DFT results

Formula	Case	Theory	Remark	Result
wurtzite-type Zn$_{0.67}$Mg$_{0.33}$O(0001) capacitor with Al-terminated IrAl(001) electrodes at zero bias	8 cation planes thick, ordered alloy with zigzag chains of the rarer cation, CsCl-type IrAl strained to fit the film, single domain, at the interface that the polarization points toward	r2SCAN+rVV10	not checked against measurements; the electrode is strained by up to 6.2%; an interface reacted; the film reconstructed here	distance from the film's outermost cations to the electrode's first plane 2.68 Å; buckling of the electrode's first plane 0.29 Å; Bader charge of the nearer half of the electrode 3.80 e/nm²; mean Bader charge of the film's outermost O -1.49 e; greatest height of the film's O beyond its outermost cations 1.52 Å
wurtzite-type Al$_{0.67}$Sc$_{0.33}$N(0001) capacitor with Ti-terminated TiN(111) electrodes at zero bias	8 cation planes thick, ordered alloy with zigzag chains of the rarer cation, rock-salt TiN strained to fit the film, single domain, with Si in place of all the outermost cations at its top interface, polarized toward the top interface, at the interface that the polarization points away from	r2SCAN+rVV10	not checked against measurements; the electrode is strained by up to 5.6%	distance from the film's outermost cations to the electrode's first plane 2.47 Å; buckling of the electrode's first plane 0.08 Å; Bader charge of the nearer half of the electrode 5.79 e/nm²; mean Bader charge of the film's outermost N -2.18 e; greatest height of the film's N beyond its outermost cations 0.86 Å
parallel-plate capacitor of wurtzite-type Ga$_{0.67}$Sc$_{0.33}$N(0001) with both W(110) plates grounded	8 cation planes thick, ordered alloy with zigzag chains of the rarer cation, bcc W strained to fit the film, single domain, at the interface that the polarization points away from	r2SCAN+rVV10	not checked against measurements; an interface reacted	distance from the film's outermost cations to the electrode's first plane 2.51 Å; buckling of the electrode's first plane 0.30 Å; Bader charge of the nearer half of the electrode 5.46 e/nm²; mean Bader charge of the film's outermost N -1.56 e; greatest height of the film's N beyond its outermost cations 2.57 Å
tetragonal P4mm PbTiO$_3$(001) ferroelectric capacitor with Fe(001) electrodes under short-circuit boundary conditions	17 cation planes thick, ending in PbO, bcc Fe strained to fit the film, abrupt single-domain model, at the interface that the polarization points toward	r2SCAN+rVV10	not checked against measurements	distance from the film's outermost cations to the electrode's first plane 2.29 Å; buckling of the electrode's first plane 0.54 Å; Bader charge of the nearer half of the electrode 0.86 e/nm²; mean magnetic moment in the electrode's first plane 2.89 μB; mean Bader charge of the film's outermost O -1.22 e; greatest height of the film's O beyond its outermost cations -0.19 Å